First-principles data

We ran HSEsol on GaH2O4Y in Pm (-3% isotropic strain within the (001) plane) and found that its calculated band gap is 4.94 eV.

When CdMgO4Zn2 in Cm is calculated with HSE06@PBE, the calculated minimum direct band gap is 2.409 eV.

We ran PBE on AuGaLi2 in F-43m (remark: without LO-TO splitting) and found that its highest-frequency Γ mode without LO–TO splitting is 391 cm^-1.

When Fe2Gd8Hg3Ho4 in I4/mmm is calculated with PBE+U, the mean atomic volume is 27.6 A^3/atom.

Measurements on SnS2 (P-3m1) find a static permittivity of 17.8 (in the basal plane, infrared reflectivity). When 4H-SnS2 in P63mc is calculated with PBE+D3(BJ), the total (electronic + ionic) dielectric constant is 14.9.

We ran GW (G0W0@PBE) on Al3AsPSb in Imm2 and found that its calculated band gap is 1.74 eV.

We ran HSE06 on Na3AsP2H18 in P-3m1 (+1.5% biaxial strain in the (10-10) plane) and found that its calculated minimum direct band gap is 1.457 eV.

When BrNbSb in P3m1 (-0.5% isotropic strain within the (0001) plane) is calculated with r²SCAN+rVV10, the calculated band gap is 0.00 eV.

We ran LDA on FeNaO6Y2 in R-3 and found that its largest local magnetic moment (spin contribution) is 2.332 μ_B and its harmonic mean of the directional hole effective masses is 0.841 m₀.

We ran MEAM (force field) on Co3Fe4 in R3 and found that its lowest zone-center optical phonon frequency (negative if imaginary) is 142.5 cm^-1.

We ran r²SCAN on a 2D sheet of BiSbSnTe4 (biaxial in-plane strain ε = +2%) and found that its ionization potential (IP) is 5.22 eV.

We ran PET-OMat-S (machine-learned potential) on In4Ga2P3As3 in Cm and found that its modulus of rigidity (Hill average) is 31.26 GPa, its VRH Young's modulus is 79.17 GPa, its polycrystalline Poisson's ratio ν (Hill average) is 0.266, its empirically predicted hardness HV is 4.720 GPa, its longitudinal acoustic velocity (polycrystalline average) is 4.485 km/s and its S-wave velocity of the polycrystalline material is 2.531 km/s.